We ran r2SCAN on amorphous Sc0.9Y0.1O1.5 on GaN (remark: a learned potential made the glass) and found that its insulator density is 3.892 g/cm³ and its insulator's optical permittivity is 4.216.
When Li2GdYF8 (#82) is calculated with r2SCAN with spin–orbit coupling, the magnetic anisotropy constant is 0.090 MJ/m³ and the magnetic anisotropy energy is 0.081 meV per magnetic atom.